We ran PET-MAD-S 1.6 (machine-learned potential) on neutral antisite germanium on the silicon sublattice in Ge5Si (Imm2) (Ge-rich chemical potentials, 54 atoms per supercell, biaxial ε_∥ = -0.75% in (001)) and found that its formation energy is 0.03 eV. When NaScSTe (R3m) is calculated with GGA-PBE, the electron effective mass m* is 0.68 m_0. When Ta substituting for W (site 4 of 4) in W4S3Se5 (P3m1) (1 in 12) is calculated with PBE+D3(BJ) (remark: doubtful), the net spin magnetization integrated over the cell is 0.099 μ_B and the maximum site-projected spin moment is 0.018 μ_B. When the (11-20) surface of CoAgCu (P3m1) (t_film = 5.3 Å) is calculated with GGA-PBEsol (remark: not the ground state), the mean distance to the closest neighbouring atom is 2.410 Å, the film thickness t from the outermost nuclear positions is 4.311 Å and the shortest interatomic distance is 2.232 Å. We ran PW91 on the (100) surface of Cs3BrI2 (Cmmm) (t_film = 6.3 Å) (remark: doubtful: it includes the strain energy of another functional's geometry) and found that its specific surface energy is 0.11 J/m². When the (010) surface of In4AlP3As2 (Cm) (t_film = 6.2 Å) is calculated with HSE06@PBE, the EA is 4.50 eV. When CrB-type HfNi is calculated with GGA-PBE, the average volume per atom is 16.3 A^3/atom. When the (100) surface of AgCu2Al3 (C2) (t_film = 9.1 Å) is calculated with PET-OMat-S (machine-learned potential), the specific surface energy is 0.59 J/m².